DFT results

r2SCAN+U and HSE06 run on ZnCoF5 in C2/c finished: highest longitudinal-optic (LO) polar mode frequency = 707 cm^-1
r2SCAN+rVV10 and HSE06 run on Mn(SCN)2 in C2/m finished: highest longitudinal-optic (LO) polar mode frequency = 2202 cm^-1
r2SCAN run on Al5O3N3 in Pmm2 finished: highest longitudinal-optic (LO) polar mode frequency = 1083 cm^-1
r2SCAN run on Ti(PO4)F in C2/c finished: highest longitudinal-optic (LO) polar mode frequency = 1214 cm^-1
r2SCAN run on Ca2(CN2)F2 in P-3m1 finished: highest longitudinal-optic (LO) polar mode frequency = 2217 cm^-1
r2SCAN and r2SCAN+rVV10 run on Ag3VSeS3 in R3m finished: highest longitudinal-optic (LO) polar mode frequency = 407 cm^-1
r2SCAN run on Zn3V2O8 in Cmce finished: highest longitudinal-optic (LO) polar mode frequency = 929 cm^-1
r2SCAN run on KInGe2O6 in C2/c finished: highest longitudinal-optic (LO) polar mode frequency = 903 cm^-1
r2SCAN run on cubic perovskite CsCaF3 in Pm-3m finished: highest longitudinal-optic (LO) polar mode frequency = 454 cm^-1
r2SCAN run on KSn4(PO4)3 in R3c finished: highest longitudinal-optic (LO) polar mode frequency = 1114 cm^-1
r2SCAN and r2SCAN+rVV10 run on TbH2Br in R-3m finished: highest longitudinal-optic (LO) polar mode frequency = 1341 cm^-1
r2SCAN and HSE06 run on BaCrTeO6 in C2 finished: highest longitudinal-optic (LO) polar mode frequency = 741 cm^-1
r2SCAN run on Sr3Lu4O9 in R3 finished: highest longitudinal-optic (LO) polar mode frequency = 676 cm^-1
r2SCAN+U and HSE06 run on SrCoF5 in C2/c finished: highest longitudinal-optic (LO) polar mode frequency = 685 cm^-1
r2SCAN+rVV10 and HSE06 run on BaSrMnSe3 in Pnma finished: highest longitudinal-optic (LO) polar mode frequency = 251 cm^-1
r2SCAN+U and HSE06 run on Mg14CoMnO16 in P4/mmm finished: highest longitudinal-optic (LO) polar mode frequency = 705 cm^-1